- Ni2GeTi [Pmmn, orthorhombic]: LDA electronic density of states near the Fermi level (within about 0.2 eV) 0.524 states/eV per atom
- VTaSi2 [Pmmm]: PBE+SOC electronic density of states near the Fermi level (within about 0.2 eV) 0.578 states/eV per atom, average band velocity magnitude at EF 5.157 10⁵ m/s